Simulation summary

1. monoclinic YLaS3 [P21/m], temperature: 600 K: r2SCAN lattice thermal conductivity (k_L) 1.0 W/mK, phonon thermal conductivity of the isotopically pure crystal 1.0 W/mK, κ_L at 100 nm grain size 0.92 W/mK, lattice component of thermal diffusivity 0.60 mm²/s, constant-volume volumetric heat capacity ρc_v 1.70 MJ/(m³ K), anharmonic linewidth/frequency (heat-capacity-weighted, %) 5.0
2. triclinic La3BO3S3 [P-1], temperature: 600 K: r2SCAN lattice thermal conductivity (k_L) 1.5 W/mK, phonon thermal conductivity of the isotopically pure crystal 1.5 W/mK, κ_L at 100 nm grain size 1.2 W/mK, lattice component of thermal diffusivity 0.74 mm²/s, constant-volume volumetric heat capacity ρc_v 1.99 MJ/(m³ K), anharmonic linewidth/frequency (heat-capacity-weighted, %) 5.1
3. rhombohedral IrLu6O12 [R-3], temperature: 600 K: r2SCAN lattice thermal conductivity along the a axis 2.1 W/mK, phonon thermal conductivity along b 2.1 W/mK, lattice thermal conductivity along the c axis 2.5 W/mK
4. Cu2MgSiS4 [Pmn21], at 300 K: r2SCAN lattice thermal conductivity along the a axis 5.3 W/mK, phonon thermal conductivity along b 4.1 W/mK, lattice thermal conductivity along the c axis 4.8 W/mK
5. hexagonal Y6Ca2BaO12 [P-6], temperature: 600 K: r2SCAN lattice thermal conductivity along the a axis 1.5 W/mK, phonon thermal conductivity along b 1.5 W/mK, lattice thermal conductivity along the c axis 3.0 W/mK
6. monoclinic Ga2Cu2SeS3 [C2], temperature: 600 K: r2SCAN lattice thermal conductivity (k_L) 4.1 W/mK, phonon thermal conductivity of the isotopically pure crystal 4.1 W/mK, κ_L at 100 nm grain size 2.2 W/mK, lattice component of thermal diffusivity 1.9 mm²/s, constant-volume volumetric heat capacity ρc_v 2.09 MJ/(m³ K), anharmonic linewidth/frequency (heat-capacity-weighted, %) 6.0
7. EuCrTeO6 [P-31c], at 300 K: r2SCAN lattice thermal conductivity (k_L) 8.6 W/mK, phonon thermal conductivity of the isotopically pure crystal 8.7 W/mK, κ_L at 100 nm grain size 5.9 W/mK, lattice component of thermal diffusivity 3.6 mm²/s, constant-volume volumetric heat capacity ρc_v 2.42 MJ/(m³ K), anharmonic linewidth/frequency (heat-capacity-weighted, %) 0.98
8. Ba3Mn2S7 [I4/mmm], at 300 K: r2SCAN (remark: metallic, and in good metals electrons carry most of the heat; the lattice part leaves out scattering by electrons, so may be too high) lattice thermal conductivity (k_L) 0.97 W/mK, phonon thermal conductivity of the isotopically pure crystal 0.98 W/mK, κ_L at 100 nm grain size 0.87 W/mK, lattice component of thermal diffusivity 0.59 mm²/s, constant-volume volumetric heat capacity ρc_v 1.66 MJ/(m³ K), anharmonic linewidth/frequency (heat-capacity-weighted, %) 6.8
9. CsDyMo2O8 [P2/c], at 600 K: r2SCAN lattice thermal conductivity along the a axis 0.50 W/mK, phonon thermal conductivity along b 0.84 W/mK, lattice thermal conductivity along the c axis 1.2 W/mK
10. PtSiSb [Pbca], at 300 K: r2SCAN lattice thermal conductivity along the a axis 20 W/mK, phonon thermal conductivity along b 15 W/mK, lattice thermal conductivity along the c axis 12 W/mK
11. CaBiRuO6 [P-31c], at 300 K: r2SCAN lattice thermal conductivity (k_L) 5.2 W/mK, phonon thermal conductivity of the isotopically pure crystal 5.3 W/mK, κ_L at 100 nm grain size 3.4 W/mK, lattice component of thermal diffusivity 2.2 mm²/s, constant-volume volumetric heat capacity ρc_v 2.36 MJ/(m³ K), anharmonic linewidth/frequency (heat-capacity-weighted, %) 1.6
12. orthorhombic InBa4SbO8 [Cmmm], temperature: 600 K: r2SCAN lattice thermal conductivity (k_L) 1.8 W/mK, phonon thermal conductivity of the isotopically pure crystal 1.8 W/mK, κ_L at 100 nm grain size 1.5 W/mK, lattice component of thermal diffusivity 0.76 mm²/s, constant-volume volumetric heat capacity ρc_v 2.38 MJ/(m³ K), anharmonic linewidth/frequency (heat-capacity-weighted, %) 6.3